crystal; space group; system; theory; remark; result
diamond cubic Si; Fd-3m; Pt on Si's site next to interstitial H, net spin 1 μB at charge 0 and 0 μB at charge -1; r2SCAN meta-GGA; "the spin is unsure; this method missed its lab check"; "transition level above valence band (0/-1) 0.54 eV; transition level below conduction band (0/-1) 0.24 eV"
a-Si3N4 with 4.3 NH2/nm² and 4.3 NH/nm²; -; "reaction N-H* + HfCl4 → N-HfCl3* + HCl at a full inhibitor layer of butanoic acid (bound by nPrCOOH + NH2* → C4H7O2* + NH3; 4.3 per nm²), 1.16 nm² cell"; HSE06-D3(BJ)//r2SCAN+rVV10; "not checked against measurements; from a constrained structure, not a true saddle; its edge-sharing tetrahedra may be unusually reactive; one patch of a glass that a learned potential made; the slab has a lower form; the true top may be higher"; "transition-state energy (relative to the separated reactants) 0.16 eV; activation barrier (from the adsorbed state) 1.49 eV; shift of the transition-state energy by the inhibitor (inhibited less uninhibited surface, each at its best site) 1.66 eV"
wurtzite AlN with Si replacing Al at the 180° domain wall on (21-30); -; an IDB* with a kink every 2½ cells, whose step moves those kinks, at +4% biaxial strain across the polar axis, charge +1, one defect per 83 Å² of wall; HSE06 on r2SCAN+rVV10 geometries; "not checked against measurements; uncorrected for its images' field, which can attract the wall"; "binding energy to the wall (positive if they attract) 0.071 eV; size of its energy difference between the two domains 0.000 eV"
clean Ge(001)-2×1, with its top layer of Si; -; reaction SiH3CH3(g) → SiH2CH3* + H* (dissociative adsorption) at the two atoms of one dimer (bare Si and bare Si), 2.56 nm² cell; RPBE//r2SCAN+rVV10; r2SCAN+rVV10 missed its lab check on barriers; "activation barrier (from the adsorbed state) 0.19 eV; transition-state energy (relative to the separated reactants) 0.28 eV; reverse barrier 1.91 eV; overall barrier (largest rise from any state to a later one) 0.28 eV"
gaseous Fe(CO)3(OH2)⁺; -; quartet, cation of: aquatricarbonyliron; PBE0-D3(BJ)//ωB97X-D3(BJ); a ground state's spin is unsure; electronic energy of the doublet relative to the quartet 0.19 eV
Ru atom inserted into amorphous Al3O3N; -; charge +1, mean over cells; r2SCAN+rVV10 on r2SCAN geometries; "not checked against measurements; a learned potential made the glass; an electronic state is unsure"; barrier to migrate 10 Å from its lowest site 2.74 eV
the aqueous cleavage of the Ge-Sn bond of GeF3-SnH3 (a cluster model of GeSn) by F⁻; -; 3 further explicit waters, etchant at 1 mol/L, associative path; ωB97M-V/SMD//B3LYP-D4; this method missed its lab check; "electronic energy of the fourth transition state relative to the separated reactants (Ge-O forms) 52.7 kJ/mol; electronic energy of the fourth intermediate relative to the separated reactants (with the bond broken and a new group on the center) -0.6 kJ/mol; electronic energy of the fifth transition state relative to the separated reactants (2 H transfers) 35.0 kJ/mol; electronic energy of the product complex relative to the separated reactants -74.7 kJ/mol"
Ir (fcc) sigma-3 (111)[1-10] symmetric tilt grain boundary containing N; -; substituting for Ir 0.4 Å from the boundary plane, one solute atom per 0.77 nm²; r2SCAN meta-GGA; "this method missed its lab check; the solute relaxes over 1 Å off that site"; segregation energy from an interstitial site in bulk Ir (negative if bound) 0.73 eV
OH-terminated α-quartz SiO2(0001) with 9.7 geminal OH groups per nm²; -; ordered monolayer of the silanetriol C12H12O3Si (O-H* + R-Si(OH)3 → O-Si(OH)2R* + H2O, R = biphenyl-4-yl), 4.87 molecules per nm², 2 per cell; BEEF-vdW on rev-vdW-DF2 geometries; "this kind of calculation missed its lab check; such changes were mostly too negative; the silanes aren't cross-linked; includes a rearrangement of the surface"; change in work function on coating (the step in the vacuum level, with no band bending) -1.69 eV
substrate-free HfO2 film 6 cation layers thick, cut parallel to the (010) plane of the monoclinic P21/c crystal; -; with 1 × (O replaced by NH) on each face per 26 Å² cell; r2SCAN+rVV10; "not checked against measurements; sensitive to the arrangement of H"; "magnitude of the difference between its faces' vacuum levels 0.00 eV; change in ionisation energy from the bare film (from the bulk band edge, mean of both faces) -1.17 eV"
amorphous InGaZnO4; -; "O atom (bonded to 2 In and 2 Zn; 2.69 Å from the defect) at an O vacancy holding two H (charge 0; as two H on metals; the missing O was bonded to 3 In and 1 Ga; nearest metals Ga at 1.7 Å, In at 2.1 Å, In at 2.3 Å, In at 2.6 Å and Zn at 3.4 Å)"; r2SCAN meta-GGA; "such values missed their lab check; a learned potential made the glass"; "quadrupole coupling C_Q of ¹⁷O 4.04 MHz; field-gradient asymmetry η 0.77"
clean (110) surface of tungsten; -; 3-hexyne adsorbed, 1.13 nm² cell; transition-state theory on rev-vdW-DF2//r2SCAN+rVV10; this method missed its lab check on desorption; "Arrhenius activation energy of molecular desorption (250 °C) 4.47 eV; log10 of the rate constant of molecular desorption in s⁻¹ (150 °C) -34.2; log10 of the rate constant of molecular desorption in s⁻¹ (250 °C) -24.0; log10 of the rate constant of molecular desorption in s⁻¹ (350 °C) -17.1; log10 of the rate constant of molecular desorption in s⁻¹ (450 °C) -12.1"